Calculations on the reaction Fe* + WF6(g) → [1 W in Fe's place, with 3 F adsorbed]* + FeF3(g) at a top Fe atom (originally bonded to 5 O) on unmodified α-Fe₂O₃(01-12) surface (1.35 nm^2 surface supercell) with HSE06-D3(BJ)//r²SCAN+rVV10 (remark: not checked against measurements; a structure isn't fully relaxed) yield a conversion energy ΔE_conv of -1.61 eV.

With rev-vdW-DF2//r²SCAN+rVV10, we obtain for the reaction Ge* + 2 AlCl3(g) → [2 Al in Ge's place, with 2 Cl adsorbed]* + GeCl4(g) at a top Ge atom (originally bonded to 5 O) on adsorbate-free rutile-type GeO₂(110) (1.43 nm^2 surface supercell) (remark: not checked against measurements; sensitive to the slab's thickness; the new atom lies far from the old one's site) a conversion energy ΔE_conv of -4.70 eV.